First-principles data

- α-cristobalite SiO2(101) with OSiMe3 and OH coverages of 2.4 and 2.4 nm⁻², C atom (in a molecule with no bond to the surface; bonded to 2 H and 2 C; one of 2 alike) of intact adsorbed BuNH2, 0.61 nm⁻² coverage: r2SCAN+rVV10 (remark: one of several forms of this termination) d(C–H) 1.10 angstrom, r(C-C) 1.52 angstrom, z − z(top heavy atom of the adsorbate-free surface) 0.0 angstrom
- monoclinic ZrO2(001) hydroxylated to 7.5 bridged OH groups/nm², C atom (in C4H10AlO; bonded to 3 H and C; one of 2 alike) of the adsorbed product of the step O-H* + AlMe2(OiPr) → O-AlMe(OiPr)* + CH4, 0.93 nm⁻² coverage: r2SCAN+rVV10 (remark: the product may have lower forms) d(C–H) 1.09 angstrom, r(C-C) 1.52 angstrom, z − z(top heavy atom of the adsorbate-free surface) 3.0 angstrom
- hydroxylated bixbyite In2O3(111), with 3.4 bridging OH per nm², C atom (in C2H6GaO; bonded to 3 H and C) of the adsorbed product of the step O-GaEt2* + H2O → O-GaEt(OH)* + C2H6 (earlier: GaEt3 binds at O-H and loses Et as C2H6), coverage 0.56 per nm²: r2SCAN+rVV10 (remark: the product may have lower forms) d(C–H) 1.09 angstrom, r(C-C) 1.53 angstrom, z − z(top heavy atom of the adsorbate-free surface) 2.7 angstrom